According to r²SCAN, orthorhombic palladium silicide PdSi (Pnma, No. 62) (MnP structure with b < a < c, under uniaxial tensile stress in the [001] direction) has a volume strain εV in tension at ε = 1% of 0.2 %, a volume strain εV in tension at ε = 2.5% of 0.4 %, a volume strain εV in tension at ε = 5% of 0.6 %, a volume strain εV in tension at ε = 7.5% of 1.0 %, a volume strain εV in tension at ε = 10% of 1.2 % and a volume strain εV in tension at ε = 12.5% of 1.3 %.
At the HSE06 on r2SCAN+rVV10 geometries level, layered hexagonal (held flat) Zn0.67Mg0.33O with Sr on 4.17% of the cation sites (stress-free, one quasi-random Zn30Mg16Sr2O48 cell) (remark: not checked against measurements) shows a ΔE relative to wurtzite of 78.8 meV per formula unit.
At the r2SCAN+rVV10 level, one Ne atom in TiSi2O6 in non-crystalline form (at one cell's bottleneck, in a ring of 3 Ti, 4 Si and 7 O atoms, centred 2.04 Å from the nearest atom of the undisturbed glass, closest contact Ne to O 2.32 Å) (remark: not checked against measurements; a learned potential made the glass) shows a permeation activation energy EP (maximum along the most favorable pathway through the glass, measured from the free gas) of 0.36 eV, a migration barrier from the lowest-energy site to the highest saddle point on the most favorable path through the glass of 0.52 eV and a ΔZPE (permeation barrier) of 0.03 eV.
At the rev-vdW-DF2 with HSE06 band edges level, Bi on B's site in cubic BAs (F-43m) (with the pure elements as reservoirs) (remark: not converged with the cell's size; not checked against measurements) shows an E_form (EF at midgap) of 6.23 eV and a ground-state defect charge for EF − EV = Eg/2 of 1 e.
At the rev-vdW-DF2 level, the band of the umbrella of CH3 bonded to Sn (3 modes per cell) at the reacting site before the step O-SnMe3* + H2O → O-SnMe2(OH)* + CH4 (earlier: SnMe4 binds at O-H and loses Me as CH4) on amorphous InGaZnO4 surface with 6.9 OH groups per nm² (computational cell 1.2 nm² in area) (remark: not checked against measurements; one small patch, and a learned potential made the glass) shows an IR band intensity per simulation cell (electric field along the surface normal) of 2.5 km/mol.
At the r2SCAN with semicore states level, an O atom (bonded to 3 Ga at 1.86 to 1.88 Å) in amorphous indium gallium zinc oxide with an atomic ratio of In:Ga:Zn = 1:4:1 (quenched, defect-free, sample ID 6) (remark: such values missed their lab check; a learned potential made the glass) shows a ¹⁷O C_Q of 6.47 MHz.
At the DD-PBE0 on HSE06 geometries level, a defect pair of Si-site vanadium and interstitial F in 4H-SiC (4H polytype, charge -1, spin 1/2, on the hexagonal site of Si, about Cs symmetry, nucleus: Si with 4 C at 1.84 to 1.89 Å, 3.11 Å from the atom with the most spin, mean of 2 alike) (remark: a mean over unlike nuclei or directions; the isotropic part lacks core polarization) shows an isotropic HFCC of ²⁹Si of -18.0 MHz and an anisotropic ²⁹Si hyperfine constant b (A∥ = a + 2b) of -0.97 MHz.
According to transition-state theory on HSE06-D3(BJ)//r2SCAN+rVV10, the reaction O-AlMe(OiPr)* + H2O → O-Al(OH)(OiPr)* + CH4 (co-reactant's ligand exchange; following O-H* + AlMe2(OiPr) → O-AlMe(OiPr)* + CH4; the grafted Al is bonded to two O and one OH of the surface) on hydroxylated monoclinic ZrO2(001), with 7.5 bridging OH per nm² (1.07 nm² cell) (remark: r2SCAN+rVV10 missed its lab check on barriers) has a log10 of the first-order rate constant in s⁻¹ for barrier crossing from the adsorbed state at 400 °C of 6.0.